Calculated properties

- otherwise H-covered Si(001)-2×1, band of the antisymmetric Ge-H stretch of GeH3 bonded to Si (mixed with the antisymmetric Ge-H stretch of GeH3 bonded to Ge; 2 modes per cell) at the reacting site after the step Ge2H6(g) → GeH3* + GeH3* (at the two atoms of one dimer (bare Si and bare Ge)), 2.4 nm² cell: r²SCAN+rVV10 (remark: the product may have lower forms) avg. bond length (stretching bonds) 1.530 Å, k∥ (Cartesian, interatomic, along the bond) 15.6 eV/Å²
- low-cristobalite SiO2(101) (single-silanol coverage: 4.9 nm⁻²), band of the Si-O stretch of OH bonded to Si (2 modes per cell) at the reacting site before the step Hf-O-H* + GaMe3 → Hf-O-GaMe2* + CH4 (earlier: HfCl4 binds at O-H and loses Cl as HCl, then H2O replaces the grafted group's Cl with OH, releasing HCl (three times)), slab model with a cell area of 1.6 nm²: r²SCAN+rVV10 avg. bond length (stretching bonds) 1.615 Å, k∥ (Cartesian, interatomic, along the bond) 28.1 eV/Å², relative contribution of the named vibration to the band 68 %
- (NH2 + H)/GaN(10-10) at full coverage (one NH2 atop each surface Ga, one H atop each surface N), band of the Hf-Cl stretch of Cl bonded to Hf (one mode per cell) at the reacting site after the step N-H* + HfCl4 → N-HfCl3* + HCl, slab model with a cell area of 1.0 nm²: PBEsol (remark: the product may have lower forms) avg. bond length (stretching bonds) 2.338 Å
- amorphous Al2O3 with a surface OH density of 7.2 nm⁻², band of the O-H stretch of OH bonded to two Al (the higher in wavenumber of 2 such; one mode per cell), slab model with a cell area of 1.1 nm²: rev-vdW-DF2 (remark: one small patch, and a learned potential made the glass) avg. bond length (stretching bonds) 0.968 Å
- Rh(111) (clean), band of the O-H stretch of OH bonded to three Rh (one mode per cell) at the reacting site after the step H2O → OH* + H* (H2O dissociates at a bond to H), slab model with a cell area of 1.0 nm²: rev-vdW-DF2 (remark: the product may have lower forms) avg. bond length (stretching bonds) 0.975 Å
- amorphous InGaZnO4 with 6.9 OH per nm², band of the Ga-O stretch of O bonded to Ga and Si (mixed with the Si-O stretch of O bonded to Ga and Si; 2 modes per cell) at the reacting site after the step O-H* + O-SiH2(NHtBu)* → (O)2SiH2* + tBuNH2 (earlier: SiH2(NHtBu)2 binds at O-H and loses NHtBu as tBuNH2), 1.2 nm² cell: r²SCAN+rVV10 (remark: one small patch, and a learned potential made the glass; the product may have lower forms) avg. bond length (stretching bonds) 1.801 Å, k∥ (Cartesian, interatomic, along the bond) 17.3 eV/Å², relative contribution of the named vibration to the band 60 %
- OH-covered monoclinic HfO2(-111) (2.3 terminal OH nm⁻², 2.3 bridging OH nm⁻²), band of the symmetric Si-Cl stretch of Cl bonded to Si (mixed with the Hf-O stretch of O bonded to Hf and Si; Si-Si stretch of Si bonded to three Cl and Si; the higher in wavenumber of 2 such; one mode per cell) at the reacting site after the step O-H* + Si2Cl6 → O-Si(SiCl3)Cl2* + HCl (SiCl3 = trichlorosilyl), slab model with a cell area of 1.3 nm²: r²SCAN+rVV10 (remark: the product may have lower forms) avg. bond length (stretching bonds) 2.055 Å, k∥ (Cartesian, interatomic, along the bond) 14.1 eV/Å², relative contribution of the named vibration to the band 32 %
- bare Mo(110), band of the symmetric Mo-Si stretch of SiH bonded to three Mo (2 modes per cell) at the reacting site after the step Si2H6 → SiH3* + SiH3*, 1.1 nm² cell: rev-vdW-DF2 (remark: the product may have lower forms) avg. bond length (stretching bonds) 2.533 Å
- AlN(10-10), with one OH on each top Al and one H on each top N, band of the Al-O stretch of OH bonded to Al (2 modes per cell) at the reacting site after the step O-H* + HfCl4 → O-HfCl3* + HCl, 0.9 nm² cell: HSE06-D3(BJ) (remark: the product may have lower forms) avg. bond length (stretching bonds) 1.719 Å
- (10-10) surface of β-Si3N4 bearing 4.5 NH2 and 4.5 NH per square nanometer, band of the Si-N stretch of NH2 bonded to Si (2 modes per cell) at the reacting site after the step N-H* + HfCl4 → N-HfCl3* + HCl, slab model with a cell area of 1.3 nm²: PBEsol (remark: the product may have lower forms) avg. bond length (stretching bonds) 1.740 Å
- Ru(0001) (clean), band of the symmetric Ru-F stretch of F bonded to three Ru (2 modes per cell) at the reacting site after the step WF5* → WF4* + F* (earlier: WF6 dissociates at its bond to F), slab model with a cell area of 1.0 nm²: rev-vdW-DF2 (remark: the product may have lower forms) avg. bond length (stretching bonds) 2.253 Å
- bare monoclinic WO3(001), band of the Mo-O stretch of O bonded to Mo (one mode per cell) at the reacting site after the step MoO2Cl2 → MoO2Cl* + Cl*, 1.1 nm² cell: rev-vdW-DF2 (remark: the product may have lower forms) avg. bond length (stretching bonds) 1.685 Å
- Si0.5Ge0.5(100)-(2×1):H (one H bonded to each dimer atom), band of the symmetric C-H stretch of CH3 bonded to N (2 modes per cell) at the reacting site after the step Si-H* + Hf(NEtMe)4 → Si-Hf(NEtMe)3* + HNEtMe, slab model with a cell area of 1.2 nm²: PBEsol (remark: one random arrangement of the alloy; the product may have lower forms) avg. bond length (stretching bonds) 1.114 Å
- Ag(111) (clean), band of the symmetric N-C stretch of CH3 bonded to N (one mode per cell) at the reacting site after the step SiMe3(NMe2) → SiMe3* + NMe2*, slab model with a cell area of 1.2 nm²: r²SCAN+rVV10 (remark: the product may have lower forms) avg. bond length (stretching bonds) 1.457 Å, k∥ (Cartesian, interatomic, along the bond) 19.0 eV/Å²
- Cu(111) (clean), band of the antisymmetric Si-C stretch of CH3 bonded to Si (mixed with the rock of CH3 bonded to Si; 2 modes per cell) at the reacting site after the step SiMe3(NMe2) → SiMe3* + NMe2*, slab model with a cell area of 0.9 nm²: rev-vdW-DF2 (remark: the product may have lower forms) avg. bond length (stretching bonds) 1.903 Å
- clean SnO2(110) (rutile), band of the antisymmetric Sn-O stretch of O bonded to Hf and three Sn (the lower in wavenumber of 2 such; one mode per cell) at the reacting site after the step HfCl4 → HfCl3* + Cl*, slab model with a cell area of 1.3 nm²: rev-vdW-DF2 (remark: the product may have lower forms) avg. bond length (stretching bonds) 2.126 Å